First-principles data

K3TlTh2S6 (C2/m) by r2SCAN+rVV10 shifted to the HSE06 gap → theoretical E_onset − Eg 0.84 eV, direct absorption onset at α = 10 μm⁻¹ 3.14 eV, direct absorption coefficient at 589 nm 0.00 per μm, ideal solar cell efficiency for a 0.5 μm thick absorber with direct absorption only 5.5 %